{"compound": "Zn3O2S", "space_group": "Imm2", "method": "DFT (PBE)", "lattice constant a [Å]": 3.473, "lattice constant b [Å]": 10.42, "lattice constant c [Å]": 4.823, "density [g/cm³]": 4.952, "mean distance to the nearest neighbour [Å]": 2.059}